CCSD(T)//ωB97X-D3(BJ) gives the gas-phase dissociative electron attachment e⁻ + Si(tBu)F2 → SiF2⁻ + tBu (remark: not checked against measurements) a thermochemical onset at 0 K of 1.17 eV.

LAK on r2SCAN geometries predicts that β-Ga2O3 (C2/m) with Si on 8.33% of the Ga sites (3.2×10²¹ cm⁻³) (periodic array of neutral dopants, site beside 4 O, at the undoped r2SCAN lattice, no spin-orbit coupling) (remark: not checked against measurements) has a computed band gap of the pristine host of 3.246 eV.

r2SCAN+rVV10 with HSE06 band edges gives a Cl atom occupying a Se lattice site in 2H-tungsten diselenide (P6$_{3}$/mmc) (atoms exchanged with reservoirs of the pure elements) (remark: not checked against measurements) a ΔH$_{f}$ (E$_{F}$ = E$_{VBM}$ + E$_{g}$/2) of 0.69 eV and a lowest-formation-energy charge state at midgap of 1 e.

rev-vdW-DF2 gives the band of the symmetric C-H stretch of CH3 bonded to Si (3 modes per cell) at the reacting site after the step SiMe3(NMe2) → SiMe3* + NMe2* on p(2×2) asymmetric-dimer phase of bare Si(100) (slab model with a cell area of 1.2 nm²) (remark: the product may have lower forms) an intensity-weighted harmonic frequency ΣI_iω_i/ΣI_i of 2917 cm-1.